Computed values

## amorphous 1:1:4 indium-gallium-zinc oxide, O atom (bonded to 1 In and 4 Zn; to 1 In and 3 Zn without the defect; 3.00 Å from the defect) at interstitial H (charge -1; as H on metal; nearest metals Zn at 1.8 Å, Ga at 1.8 Å, Zn at 2.2 Å, Zn at 2.5 Å and Zn at 2.7 Å)
HSE06 on r2SCAN geometries results
remark: such values missed their lab check; a learned potential made the glass; usually not the lowest form at this charge
quadrupole coupling C_Q of ¹⁷O: -3.01 MHz

## a-SiOₓ (x = 1.5, Si44O66 model), reaction Si-Si + H2 → Si-H + H-Si of one molecule with one Si-Si bond, at one 2.36 Å bond picked for a low transition state and for a low product, with the attacked Si bonded to 2 O and 2 Si, and the leaving Si to 2 O and 2 Si at angles of 100°, 101° and 108° to the bond
PBE0-D3(BJ) on r2SCAN+rVV10 geometries results
remark: the glass is a bond-switching model
calculated gap of the cell at Γ (before the molecule comes): 4.58 eV
calculated gap of the cell at Γ (with the molecule beside it, before it reacts): 4.67 eV
calculated gap of the cell at Γ (in the product): 5.08 eV

## α-quartz GeO2 (P3121), N on O's site, net spin 1 μB at charge 0 and 0 μB at charge -1
HSE06 results
remark: such values missed their lab check
emission width at 0 K (electron capture at charge 0): 0.54 eV
emission width at 0 K (hole capture at charge -1): 0.54 eV

## HCHO on Cp-precovered Mo(110) (2.3 Cp/nm²), 1.75 nm² cell
rev-vdW-DF2 results
remark: this method missed its lab check on clean surfaces; the clean surface's cell may differ in width
change in adsorption energy from the clean surface (positive if weaker): 0.04 eV